crystal & space group & case & observed & theory & calculated E$_{gap}$ [eV] \\
\hline
Mo3RhPt2 & P4/mmm & - & - & HSE06 & 0.00 \\
Ba$_2$Ir & P6$_3$mc, no. 186 & - & - & HSE06 & 0.00 \\
As$_4$Ca$_2$HfZr & P2/m, no. 10 & on the lattice of Ca2HfZrP4 & - & HISS & 0.00 \\
HV$_2$ & C222, no. 21 & on the lattice of Ta2H & unstrained VH0.5 (alloy): band gap = 0 eV (a metal, no gap) & HSE06 & 0.00 \\
Ga$_2$MnV & F$\bar{4}$3m, no. 216 & - & - & HISS & 0.00 \\
Be$_2$Se$_5$Zn$_3$ & R3m, no. 160 & - & - & HSE06 & 2.98 \\
V9TiRe2 & Cmmm & - & - & r2SCAN & 0.00 \\
AlAuLiSc & F$\bar{4}$3m, no. 216 & - & - & rev-vdW-DF2 & 0.43 \\